Within rev-vdW-DF2, a bilayer of GaSe-type Ga2SSe (S-Ga-Ga-Se from the bottom) on PtSe2 in AbC CbbC stacking (stacking written from the bottom layer up, anion sites capitalized, lattice mismatch fully accommodated by strain) (remark: not checked against measurements) is found to have an electrostatic potential step (vacuum above minus below) of 329.0 mV.
An ordered monolayer of the aminosilane C6H17NSi (O-H* + R-SiMe2(NMe2) → O-SiMe2R* + HNMe2, R = ethyl) on 4H-SiC(0001) surface with 1 ML OH (one per outermost Si atom) (3.05 molecules/nm², 1 per cell) was studied in optB88-vdW on rev-vdW-DF2 geometries (remark: not checked against measurements; on the hexagonally stacked one of this polytype's two terraces), where its reaction energy per molecule (from the uncoated surface and the gas, negative if favourable) equals -0.65 eV.
An O atom (bonded to 3 In at 2.08 to 2.18 Å) in amorphous In-Zn-O with In:Zn = 2:1 (undefected host, quenched structure no. 4) was studied in LAK on r²SCAN geometries (remark: such values missed their lab check; a learned potential made the glass), where its quadrupole coupling C_Q of ¹⁷O equals 4.25 MHz.
Within r2SCAN, ZrN (Fm-3m) (under uniaxial strain perpendicular to (110), in-plane lattice parameters fixed) is found to have a stiffness of the softest long-wavelength acoustic wave (at 12% tensile strain) of 62.6 GPa and a stiffness of the softest long-wavelength acoustic wave (at 15% tensile strain) of 34.3 GPa.
Within TASK on r²SCAN geometries, C-substituted GaAlAs2 (P-4m2, 6.25% of the As sublattice, dopant concentration 1.4×10²¹ cm⁻³) (non-SOC calculation, ordered alloy host at its undoped r2SCAN lattice constants, periodic neutral impurity array) (remark: not checked against measurements) is found to have a number of free holes per dopant of 1.
The band of the antisymmetric N-C stretch of CH3 bonded to N (mixed with the rock of CH3 bonded to N; one mode per cell) at the reacting site after the step SiMe3(NMe2) → SiMe3* + NMe2* on clean Mo(110) surface (cell covering 1.1 square nanometres) was studied in PBEsol (remark: not checked against measurements; the product may have lower forms), where its infrared intensity (per cell, field normal to the surface) equals 0.0 km/mol.
gaseous InCpCl2 (name: dichloro(cyclopentadienyl)indium) was studied in G0W0@ωB97X-D3(BJ)//ωB97X-D3(BJ) (remark: not checked against measurements), where its binding energy of occupied level 8 (counted from the highest, with levels of like energy grouped) equals 15.2 eV, its binding energy of occupied level 9 (counted from the highest, with levels of like energy grouped) equals 17.9 eV, its binding energy of occupied level 10 (counted from the highest, with levels of like energy grouped) equals 18.5 eV, its binding energy of occupied level 11 (counted from the highest, with levels of like energy grouped) equals 22.8 eV, its binding energy of occupied level 12 (counted from the highest, with levels of like energy grouped) equals 23.7 eV and its binding energy of occupied level 13 (counted from the highest, with levels of like energy grouped) equals 24.2 eV.
Within ωB97M-V//ωB97X-D3(BJ), gaseous Y(allyl)3 (name: tris(allyl)yttrium) is found to have a C 2p share of the extra electron's orbital in the relaxed anion of 44 %, a Y 4d share of the extra electron's orbital in the relaxed anion of 33 %, a Y 5s share of the extra electron's orbital in the relaxed anion of 8 %, a share of the extra electron's orbital in the relaxed anion that lies outside the free atoms' occupied shells of 12 % and a root-mean-square radius of the extra electron's orbital in the relaxed anion of 2.4 Å.
cubic BN (F-43m) with Ge on 1.56% of the B sites (1.3×10²¹ cm⁻³) (periodic array of neutral dopants, at the undoped r2SCAN lattice, no spin-orbit coupling) was studied in TASK on r²SCAN geometries (remark: not checked against measurements), where its shift of the valence band edge on doping (aligned at the host's cores) equals -0.037 eV, its spectral weight kept by the valence band edge equals 99 %, its share of the valence band edge on Ge equals 0.3 %, its shift of the conduction band edge on doping (aligned at the host's cores) equals -0.153 eV, its spectral weight kept by the conduction band edge equals 98 % and its share of the conduction band edge on Ge equals 6.2 %.
Y on Al's site next to a vacancy of N in wurtzite AlN (P63mc) (charge +2, spin 1/2, about Cs symmetry, nucleus: Al with 3 N at 1.82 to 1.85 Å, with the most spin, mean of 2 alike) was studied in DD-PBE0 on HSE06 geometries, where its quadrupole coupling eQVzz/h of ²⁷Al equals 22.8 MHz and its net spin on the atom (in its Voronoi cell) equals 0.230 electrons.
monoclinic (P21/c) HfO2 with Y on 6.25% of the cation sites and V on 6.25% of the cation sites (stress-free, one quasi-random Hf28Y2V2O64 cell) was studied in HSE06 on r²SCAN+rVV10 geometries (remark: not checked against measurements), where its highest filled level relative to the polar Pca21 phase's (aligned at the anions) equals 0.04 eV and its lowest empty level relative to the polar Pca21 phase's (aligned at the anions) equals 0.11 eV.
The reaction As-As + HF → As-F + H-As of one molecule with one As-As bond in amorphous phase of As2Se3 (representative 2.52 Å As–As bond, attacked As with 2 Se + 1 As neighbours, leaving As with 2 Se + 1 As at 93° and 106° to the bond) was studied in r²SCAN+rVV10 (remark: this method missed its lab check on reaction energies; a learned potential made the glass), where its reaction energy (from the free gas and the empty glass, negative if favourable) equals 0.56 eV.
Within rev-vdW-DF2//r²SCAN+rVV10, the ligand transfer F* + Zn(C2H5)2 → C2H5* + ZnF(C2H5), which hands C2H5 to a top Al atom (originally bonded to 6 F) on 6-fold site of α-AlF3(01-12) (simulation cell with a 1.92 nm² cross-section parallel to the surface) (remark: not checked against measurements) is found to have an adsorption energy before reaction (negative if bound) of -0.91 eV and a reaction energy (from the separated reactants to the separated products) of 0.78 eV.
monoclinic (P21/c) HfO2 with La on 12.5% of the cation sites, Si on 6.25% of the cation sites and compensating vacancies on 3.12% of the O sites (stress-free, one quasi-random Hf26La4Si2O62 cell) was studied in PBEsol (remark: not checked against measurements; a more distorted form of the stress-free monoclinic phase is lower), where its shortest edge of the pseudocubic cell equals 5.178 Å, its middle edge of the pseudocubic cell equals 5.188 Å and its longest edge of the pseudocubic cell equals 5.348 Å.
A Pb-on-Si substitution (Pb_Si) in beta-Si3N4 (P63/m) (charge -1, spin 1/2, about Cs symmetry, nucleus: Si with 4 N at 1.65 to 1.76 Å, 3.04 Å from the atom with the most spin, mean of 2 alike) was studied in HSE06 (remark: this charge is never the stable one; the isotropic part lacks core polarization), where its isotropic ²⁹Si hyperfine coupling a equals 8.46 MHz and its axial ²⁹Si hyperfine coupling b (A∥ = a + 2b) equals -0.73 MHz.
Within r²SCAN+rVV10 on rescaled r²SCAN geometries, F trapped at a vacancy of Hf in HfC (Fm-3m) (F in V_Hf (5 Hf, 1 C nearby), displaced host C, solution energy with vacancy formation, F from HF, H2 released, μ_Hf = elemental Hf) (remark: not checked against measurements) is found to have a solution energy (without zero-point energy) of 6.67 eV and a solution energy (with zero-point energy from r2SCAN) of 6.60 eV.